First-principles data

Calculations on DB_N (back bonds to two Si) near the Si(001)/SiO₂ interface (nitrided SiO₂) (1.9 Å into the amorphous SiO2 from interface 2, total charge 0, reaction: N• + H2 → N-H + H) with HISS (remark: one path at one site in one model; not checked against measurements) yield a total-energy change from separated reactants to separated products of -0.70 eV.
Calculations on Si dangling bond back-bonded to two Si and one O near the Al₂O₃/Si(001) interface (0.6 Å into the Si from interface 2, the lower (001) face of Si against Al2O3, total charge 0, reaction: Si• + HCl → Si-Cl + H) with r²SCAN+rVV10 (remark: one path at one site in one model; an end point may not be fully relaxed; not checked against measurements) yield a total-energy change from separated reactants to separated products of 0.08 eV.
Calculations on a Si dangling bond (backed by three Si, a centre of the Pb family) near the interface of interface between Si₄O₅N₂ and Si(001) (0.9 Å into the Si from interface 1, total charge 0, reaction: Si• + H2 → Si-H + H) with HSE (remark: one path at one site in one model; this method missed its lab check) yield a total-energy change from separated reactants to separated products of 1.34 eV.
With RPBE, we obtain for a Ge dangling bond (backed by three Ge) near the interface of SiO2 on Ge(001) (0.7 Å into the Ge from interface 1, total charge 0, reaction: Ge• + HCl → Ge-Cl + H) (remark: one path at one site in one model; an end point may not be fully relaxed; not checked against measurements) a total-energy change from separated reactants to separated products of 2.22 eV.